- W3Se3S2Te (space group Cm), +4.5% shear strain between [100] and [010]: r²SCAN+D3(BJ) strong-absorption edge at α = 10 × 10⁴ cm⁻¹ 1.819 eV, reflectance (589 nm) 39.82 %, n(589 nm) 4.345, absorption index k at 589 nm 0.560, n(193 nm) 2.020, absorption index k at 193 nm 2.304
- SiH4 (space group I-43m): r²SCAN+D3(BJ) strong-absorption edge at α = 10 × 10⁴ cm⁻¹ 7.343 eV, reflectance (589 nm) 5.505 %, n(589 nm) 1.613, absorption index k at 589 nm 0.000, n(193 nm) 2.092, absorption index k at 193 nm 0.000
- monoclinic Ag₄C₄N₄Te₃S (space group #6), +4.5% isotropic strain within the (001) plane: Hartree-Fock strong-absorption edge at α = 10 × 10⁴ cm⁻¹ 8.928 eV, reflectance (589 nm) 6.028 %, n(589 nm) 1.651, n(193 nm) 1.810, absorption index k at 193 nm 0.000
- tetragonal AlKSe₂ (space group #140), +2.4% isotropic strain within the (001) plane: HLE17 strong-absorption edge at α = 10 × 10⁴ cm⁻¹ 4.509 eV, reflectance (589 nm) 12.85 %, n(589 nm) 2.117, absorption index k at 589 nm 0.000, n(193 nm) 2.493, absorption index k at 193 nm 1.669
- cubic GeF₄ (space group #217), at 3 GPa: mBJ strong-absorption edge at α = 10 × 10⁴ cm⁻¹ 9.732 eV, reflectance (589 nm) 1.675 %, n(589 nm) 1.297, absorption index k at 589 nm 0.000, n(193 nm) 1.343, absorption index k at 193 nm 0.000
- tetragonal Li₂Ca₂STeF₂ (space group #99): B3LYP strong-absorption edge at α = 10 × 10⁴ cm⁻¹ 4.963 eV, reflectance (589 nm) 12.47 %, n(589 nm) 2.092, absorption index k at 589 nm 0.000, n(193 nm) 2.691, absorption index k at 193 nm 1.406
- rhombohedral CrMg₃O₆ (space group #146): OFR2 strong-absorption edge at α = 10 × 10⁴ cm⁻¹ 1.032 eV, reflectance (589 nm) 45.87 %, n(589 nm) 2.385, absorption index k at 589 nm 2.483, n(193 nm) 1.407, absorption index k at 193 nm 0.801
- monoclinic SnMgSi₂O₇ (space group #5), at the lattice parameters of MgTiSi₂O₇: hybrid DFT (HSE06) strong-absorption edge at α = 10 × 10⁴ cm⁻¹ 7.206 eV, reflectance (589 nm) 6.188 %, n(589 nm) 1.662, absorption index k at 589 nm 0.000, n(193 nm) 1.884, absorption index k at 193 nm 0.040